Formula  Symmetry  System  Method  Remark  Result
W(NtBu)2(NMe2)2 adsorbed on Si(111), with one H on each top Si atom  -  coverage 0.65 per nm², intact  r2SCAN+rVV10  -  deformation energy of the surface 0.01 eV; deformation energy of the adsorbate 0.02 eV; interaction energy of the deformed adsorbate and surface -0.58 eV; nonlocal dispersion term of the adsorption energy -0.52 eV
clean amorphous InGaZnO₄  -  surface In atom (bonded to 3 O, and to O of the adsorbate; 1.5 Å below the adsorbate-free surface's top heavy atom) beside reacted H2O (split into OH (on Ga and In) and H (on O)), coverage 0.86 per nm²  HSE06 ΔSCF on r2SCAN+rVV10 geometries  its lab check passed, but had no case like this; one small patch, and a learned potential made the glass; its calibration, in a metal, may not carry over; other products may be lower  core-level In 3d5/2 binding energy (from the vacuum level of the adsorbate-free surface, calibrated to one measured line) 451.33 eV
Ge (germanium)  Fd-3m  ordered alloy with tin at a site fraction x = 1/2 on the germanium sublattice, neutral GeSn cell of symmetry F-43m, in tension along [111], other stresses relaxed  HSE06 on r2SCAN geometries  not checked against measurements; a rough estimate, from a coarse k-mesh; earlier instabilities weren't tested  ideal tensile strength (estimated at r2SCAN's peak strain) 11.3 GPa
monoclinic HfO2  P21/c  interstitial Li, charge 0, spin 1/2, about C1 symmetry, nucleus: Li with 5 O at 1.82 to 2.11 Å and 2 Hf at 2.43 to 2.60 Å, part of the defect, 2.43 Å from the atom with the most spin  DD-PBE0 on HSE06 geometries  this charge is never the stable one  isotropic ⁷Li hyperfine coupling a 0.55 MHz; axial ⁷Li hyperfine coupling b (A∥ = a + 2b) 0.79 MHz; quadrupole coupling eQVzz/h of ⁷Li -0.29 MHz; net spin on the atom (in its Voronoi cell) 0.008 electrons
Rh  Fm-3m  free-standing 0.56 nm diameter [111] nanowire, 12 atoms per repeat, 300 K, current along the wire  RPBE on rescaled r2SCAN geometries  not checked against measurements; a lower magnetic state may have been missed  ballistic conductance 2.85 G₀; ballistic conductance per cross-sectional area 0.859 ×10¹⁵ S/m²; ratio to the bulk's ballistic conductance per area 0.397; ratio to the bulk's conductivity (at the same constant relaxation time) 0.151; share of the ballistic conductance in the majority spin channel 60 %
amorphous indium gallium zinc oxide with an atomic ratio of In:Ga:Zn = 3:2:1  -  O atom (bonded to 1 In and 2 Ga at 1.88 to 2.13 Å), defect-free, quenched sample 2  HSE06 on r2SCAN geometries  such values missed their lab check; a learned potential made the glass  quadrupole coupling C_Q of ¹⁷O 3.70 MHz
gas-phase oxidative addition Pt(CH3)2(cod) + H2 → PtH2(CH3)2(cod)  -  cod: 1,5-cyclooctadiene  ωB97X-D3(BJ)  the path may end in a higher isomer of the product  reaction entropy at 298 K and 1 bar -128.2 J/(mol K); zero-point contribution to the reaction enthalpy 24.1 kJ/mol
amorphous SiO₂ surface with an OH density of 4.1 nm⁻²  -  reaction O-[C4H12NSi]* + Ti(NMe2)4 → O-Ti(NMe2)3* + [C4H12NSi]NMe2 (Ti(NMe2)4 = tetrakis(dimethylamido)titanium) at a full inhibitor layer of bis(dimethylamino)dimethylsilane (bound by SiMe2(NMe2)2 + H* → SiC4H12N* + C2H7N; 2.1 per nm²), 1.45 nm² cell  HSE06-D3(BJ)//r2SCAN+rVV10  not checked against measurements; an unconfirmed saddle; one patch of a glass that a learned potential made; the slab has a lower form  transition-state energy (relative to the separated reactants) 1.68 eV; activation barrier (from the adsorbed state) 2.45 eV
Sn-substituted Pbca ZrO₂ (antipolar orthorhombic), Sn/(all cations) = 18.8%  -  stress-free, one quasi-random Zr26Sn6O64 cell  HSE06 on r2SCAN+rVV10 geometries  not checked against measurements  calculated band gap (counting any defect levels) 5.01 eV
*CH₃NCH₂ → *CH₃NCH + *H on theta-CuAl₂(001) (Al-terminated)  -  -  r2SCAN+rVV10//rev-vdW-DF2  not checked against measurements  reaction energy (each species adsorbed separately) 0.93 eV
amorphous indium gallium zinc oxide with an atomic ratio of In:Ga:Zn = 2:1:2  -  H atom (of a hydroxyl; nearest O at 0.990 and 1.77 Å; its O has Zn at 1.92 Å (which has 4 O), In at 2.18 Å (5 O)) at interstitial H (charge +1; as a hydroxyl; nearest metals Zn at 2.4 Å, In at 2.5 Å, Ga at 2.5 Å, Ga at 2.5 Å and Zn at 2.6 Å)  HSE06 on r2SCAN geometries  such values missed their lab check, which had only other elements; a learned potential made the glass  quadrupole coupling C_Q of ²H 0.217 MHz; field-gradient asymmetry η 0.02
gaseous SiClI3  -  name: chlorotriiodosilane  binary-encounter-Bethe (BEB) theory on Hartree-Fock orbitals with an ωB97M-V threshold  not checked against measurements  total electron-impact ionization cross section at 10 eV 0.0906 Å²; total electron-impact ionization cross section at 12 eV 1.49 Å²; total electron-impact ionization cross section at 15 eV 5.00 Å²; total electron-impact ionization cross section at 20 eV 10.4 Å²; total electron-impact ionization cross section at 30 eV 16.6 Å²; total electron-impact ionization cross section at 50 eV 20.3 Å²
TaAs  I41md  free-standing 1.8 nm thick (112) film, 16 atomic layers, unlike faces with the top one Ta-terminated, 300 K, current along [11-1]  RPBE on rescaled r2SCAN geometries  not checked against measurements; functionals differ widely on its moments  ballistic conductance per width 3.90 G₀/nm; ballistic conductance per cross-sectional area 0.166 ×10¹⁵ S/m²; ratio to the bulk's ballistic conductance per area 6.67; ratio to the bulk's conductivity (at the same constant relaxation time) 3.37; share of the ballistic conductance in the majority spin channel 45 %
Mg₃TiNi₂  Fd-3m  r2SCAN structure  LAK + Boltzmann transport with a constant mean free path  the same calculation in r2SCAN missed its lab check  apparent carrier density from the size of the mean Hall coefficient at 295 K 2.38 ×10²² cm⁻³; Hall mobility at 295 K per nm of mean free path 1.16 cm²/(V s)
polar Pca2_1 ZrO₂(001) slab between the Zr faces of two ZrN(111) electrodes shorted together  -  8 cation planes thick, rock-salt ZrN strained to fit the film, abrupt single-domain model, polarization counted from cubic fluorite  PBEsol on r2SCAN+rVV10 geometries  the same calculation in HSE06 missed its lab check; the electrode is strained by up to 6.2%; a band edge is near the Fermi level in r2SCAN+rVV10, so carriers may spill into the film  electron barrier (interface that the polarization points away from) 0.55 eV; electron barrier (interface that the polarization points toward) 0.29 eV; hole barrier (interface that the polarization points away from) 3.29 eV; hole barrier (interface that the polarization points toward) 3.56 eV
gas-phase bond fission of PO₂Cl yielding PO₂ + Cl  -  -  PBE0-D3(BJ)//ωB97X-D3(BJ)  not checked against measurements  bond dissociation energy at 0 K 3.48 eV